| crystal | space group | case | functional | result |
|---|---|---|---|---|
| rock salt GaN | - | +2% uniaxial strain along [001] | LDA | energy difference ΔE with respect to the unstrained lattice 2.864 meV per atom; σ (uniaxial, tension positive) 4.901 GPa |
| Ta₂TiSi₂C₅ | P3m1 | -3% biaxial strain in the (11-20) plane | PET-OMAD-S (machine-learned potential) | energy difference ΔE with respect to the unstrained lattice 26.11 meV per atom; half-trace of the in-plane stress tensor (compression negative) -11.41 GPa |
| ZrGeO₄ | Cmmm | -2.25% biaxial strain in the (010) plane | MACE-MPA-0 (machine-learned potential) | energy difference ΔE with respect to the unstrained lattice 22.03 meV per atom; half-trace of the in-plane stress tensor (compression negative) -14.27 GPa |
| Mg₂Zn₂S₃Te | R3m | +1.5% biaxial strain in the (0001) plane | TM | energy difference ΔE with respect to the unstrained lattice 4.047 meV per atom; half-trace of the in-plane stress tensor (compression negative) 1.548 GPa |